Computed values

compound & space group & system & functional & remark & result \\
\hline
Hf & P63/mmc & in tension along [2-1-10], other stresses relaxed & RPBE & - & true tensile stress (at 1% tensile strain) 1.38 GPa; true tensile stress (at 2.5% tensile strain) 3.17 GPa; true tensile stress (at 5% tensile strain) 5.29 GPa; true tensile stress (at 6.2% tensile strain) 5.68 GPa; true tensile stress (at 6.8% tensile strain) 5.69 GPa; true tensile stress (at 7.5% tensile strain) 5.65 GPa \\
elemental ruthenium (Ru) & P6$_{3}$/mmc & ordered alloy formed by replacing 1 out of every 16 Ru atoms with Ag, Ru$_{15}$Ag (P-6m2), uncharged cell, stretched in the [0001] direction with all other strains free to relax & RPBE & - & true tensile stress (at 15% tensile strain) 28.3 GPa; true tensile stress (at 17.5% tensile strain) 28.1 GPa; true tensile stress (at 20% tensile strain) 26.9 GPa \\
copper (Cu) & Fm-3m & ordered alloy formed by replacing 1 out of every 16 Cu atoms with Ga, Cu$_{15}$Ga, no net charge, symmetry Im-3m, stretched along [110], other stresses zero & RPBE & - & true tensile stress (at 1% tensile strain) 1.14 GPa; true tensile stress (at 2.5% tensile strain) 2.46 GPa; true tensile stress (at 5% tensile strain) 3.75 GPa; true tensile stress (at 6.2% tensile strain) 4.08 GPa; true tensile stress (at 7.5% tensile strain) 4.20 GPa; true tensile stress (at 8.8% tensile strain) 4.08 GPa \\
wolfram (W) & Im-3m & ordered alloy formed by replacing 1 out of every 16 W atoms with Y, neutral W$_{15}$Y supercell, space group Pm-3m, uniaxial tension along [100], transverse stresses relaxed & GGA-PBEsol & - & true tensile stress (at 15% tensile strain) 26.5 GPa; true tensile stress (at 17.5% tensile strain) 25.7 GPa \\
scandium trialuminide (Al$_{3}$Sc) & Pm-3m & L12, pulled along [211], free to relax laterally and in shear & RPBE & - & true tensile stress (at 15% tensile strain) 11.2 GPa \\
HfB2 & P6/mmm & AlB2-type structure, in tension along [2-1-10], other stresses relaxed & RPBE & - & true tensile stress (at 1% tensile strain) 5.27 GPa; true tensile stress (at 2.5% tensile strain) 12.6 GPa; true tensile stress (at 5% tensile strain) 23.4 GPa; true tensile stress (at 7.5% tensile strain) 32.4 GPa; true tensile stress (at 10% tensile strain) 39.8 GPa \\
cobalt metal (Co) & P6$_{3}$/mmc & [10-10] tensile deformation with full transverse and shear relaxation & RPBE & past the first instability in PBEsol & true tensile stress (at 27.5% tensile strain) 24.1 GPa \\
TiAl & P4/mmm & L10 structure, under a constant hydrostatic tension of 2 GPa, in tension along [001], other stresses relaxed, stress and strain counted from the hydrostatic state & r²SCAN & past the first instability in r2SCAN & true tensile stress (at 5% tensile strain) 6.38 GPa; true tensile stress (at 7.5% tensile strain) 9.33 GPa; true tensile stress (at 10% tensile strain) 12.0 GPa; true tensile stress (at 12.5% tensile strain) 14.5 GPa; true tensile stress (at 15% tensile strain) 17.1 GPa; true tensile stress (at 17.5% tensile strain) 19.7 GPa \\
CuI & F-43m & in tension along [100], other stresses relaxed & RPBE & - & true tensile stress (at 1% tensile strain) 0.23 GPa; true tensile stress (at 2.5% tensile strain) 0.59 GPa; true tensile stress (at 5% tensile strain) 1.20 GPa; true tensile stress (at 7.5% tensile strain) 1.87 GPa; true tensile stress (at 10% tensile strain) 2.53 GPa; true tensile stress (at 12.5% tensile strain) 3.20 GPa \\
MoP & P-6m2 & WC-type structure, in tension along [0001], other stresses relaxed & RPBE & past the first instability in r2SCAN & true tensile stress (at 32.5% tensile strain) 45.6 GPa; true tensile stress (at 35% tensile strain) 46.7 GPa; true tensile stress (at 37.5% tensile strain) 46.9 GPa; true tensile stress (at 40% tensile strain) 46.2 GPa; true tensile stress (at 42.5% tensile strain) 43.5 GPa \\
niobium trialuminide (NbAl$_{3}$) & I4/mmm & D0₂₂-type, tensile strain along [111] with all other stress components relaxed & r²SCAN & past the first instability in r2SCAN & true tensile stress (at 15% tensile strain) 23.0 GPa; true tensile stress (at 17.5% tensile strain) 23.5 GPa; true tensile stress (at 20% tensile strain) 23.6 GPa; true tensile stress (at 22.5% tensile strain) 23.5 GPa; true tensile stress (at 25% tensile strain) 23.5 GPa; true tensile stress (at 27.5% tensile strain) 23.1 GPa \\
zinc monoxide (ZnO) & P6$_{3}$mc & hexagonal wurtzite, uniaxial [0001] tension superimposed on a constant hydrostatic tensile preload of 2 GPa, other stresses relaxed, stress and strain zeroed after preloading & RPBE & - & true tensile stress (at 11.9% tensile strain) 14.5 GPa; true tensile stress (at 12.5% tensile strain) 14.0 GPa \\
silicon(IV) oxide (SiO$_{2}$) & P4$_{1}$2$_{1}$2 & low-cristobalite structure, pulled along [110], all other stress components zero & RPBE & past the first instability in r2SCAN & true tensile stress (at 7.5% tensile strain) 4.97 GPa; true tensile stress (at 10% tensile strain) 6.90 GPa; true tensile stress (at 11.2% tensile strain) 7.78 GPa; true tensile stress (at 12.5% tensile strain) 9.06 GPa; true tensile stress (at 13.8% tensile strain) 10.3 GPa; true tensile stress (at 15% tensile strain) 11.9 GPa \\
cobalt monoaluminide (CoAl) & Pm-3m & relaxed [111] tensile loading at a fixed hydrostatic pressure of 8 GPa, with the pressurized crystal as the stress and strain reference & GGA-PBEsol & - & true tensile stress (at 15% tensile strain) 31.7 GPa; true tensile stress (at 17.5% tensile strain) 33.1 GPa; true tensile stress (at 20% tensile strain) 34.0 GPa; true tensile stress (at 22.5% tensile strain) 34.6 GPa; true tensile stress (at 25% tensile strain) 34.9 GPa; true tensile stress (at 27.5% tensile strain) 34.8 GPa \\
cadmium(II) sulfide (CdS) & P6$_{3}$mc & wurtzite-type, stretched along [0001] with transverse and shear stresses relaxed to zero & r²SCAN & - & true tensile stress (at 1% tensile strain) 0.64 GPa; true tensile stress (at 2.5% tensile strain) 1.68 GPa; true tensile stress (at 5% tensile strain) 3.50 GPa; true tensile stress (at 7.5% tensile strain) 5.37 GPa; true tensile stress (at 10% tensile strain) 7.22 GPa; true tensile stress (at 12.5% tensile strain) 8.94 GPa \\
aluminium antimonide (AlSb) & F-43m & [111] tensile deformation with full transverse and shear relaxation & GGA-PBEsol & - & true tensile stress (at 15% tensile strain) 10.4 GPa; true tensile stress (at 17.5% tensile strain) 10.8 GPa; true tensile stress (at 20% tensile strain) 10.7 GPa; true tensile stress (at 22.5% tensile strain) 10.0 GPa \\